HISS predicts that Cs2RbMnO4 (100) [Imm2, no. 44] (6.3 Å thick film) has an EA of 1.45 eV.
DFT-PBEsol predicts that O-site As in 3R-AgAlO2 (1/14 substitution) has an energy of substitution of 7.19 eV.
DFT-PBEsol gives Fe5Co4 [I4/mmm, no. 139] a vt (polycrystal) of 3.502 km s⁻¹ and a Debye temperature from elastic wave velocities of 523.5 K.
HISS predicts that MoNi8 (100) [I4/mmm, no. 139] (3.7 Å thick film) (remark: doubtful: it includes the strain energy of another functional's geometry) has a surface energy of 0.87 J m-2.
r2SCAN+rVV10 predicts that a neutral Bi vacancy (6-fold site) in Ba3Sc2Bi4 [C2/m] (27-atom cell, from the pure elements) (remark: doubtful: it includes the strain energy of another functional's geometry) has a defect formation enthalpy ΔHf of 2.27 eV.
DFT (r2SCAN) predicts that a neutral Ta vacancy (site 2 of 2) in Ta5NbRh2 [P-4m2] (32-atom cell) has an average outward breathing displacement of the defect's nearest neighbours of -0.026 Å and a displacement d_max of the most displaced host atom of 0.207 Å.
hybrid DFT (HSE06) gives neutral antisite Al on the Ni sublattice in Nb2NiAl3 [P6_3/mmc, no. 194] (36-atom cell, chemical potentials of the pure elements) (remark: doubtful: it includes the strain energy of another functional's geometry) a defect formation enthalpy ΔHf of 0.65 eV.
DFT (r2SCAN) predicts that Ta2CuCo3Al3 [Amm2] has an average distance from Ta to its 13 nearest neighbors of 2.754 Å.
AM05 predicts that a neutral vacant Cd site (site 1 of 5) in Cd5ZnS3Se3 [Pm, no. 6] (24-atom supercell) has a theoretical max. energy gap near EF of 1.140 eV and a theoretical energy gap between occupied and unoccupied states of 0.000 eV.
r2SCAN+D4 gives Rb3Na2AuSb2 [R-3m, no. 166] a theoretical smallest direct gap of 1.716 eV.
DFT-PBEsol gives Co4InAl3 [Pmmm] an atomic volume of 12.1 Å³/atom.
PET-OMat-S (machine-learned potential) predicts that Ru3RhCo3 (11-20) [R3m, no. 160] (3.9 Å thick film) has a surface energy of 2.54 J m-2.
DFT-PBEsol predicts that PdCu3 (100) [I4/mmm, no. 139] (3.7 Å thick film) (remark: doubtful: the k-mesh, or the interpolation on it, may be too coarse) has a workfunction of 5.03 eV.
DFT-PBEsol gives a neutral Hf-on-Nb antisite in HfNb2IrO8 [Cmmm] (24-atom cell, from the pure elements) a defect formation enthalpy ΔHf of -2.05 eV.
MACE-MPA-0 (machine-learned potential) gives Rb6AsBi [P-6m2, no. 187] a c44 of 3.50 GPa, a maximum phonon frequency at Γ (simulation cell) of 90.71 cm-1, an isotropic Poisson ratio (VRH) of 0.353, a polycrystalline longitudinal elastic wave velocity vl of 2.048 km s⁻¹, a vt (polycrystal) of 0.977 km s⁻¹ and a Debye temperature from elastic wave velocities of 89.73 K.
SOGGA11 gives neutral antisite vanadium on the Nb sublattice in NbV2Ga2 [P4/mbm, no. 127] (30-atom supercell) an electronic DOS in a window of about ±0.4 eV centered on the Fermi energy of 0.646 states/eV per atom.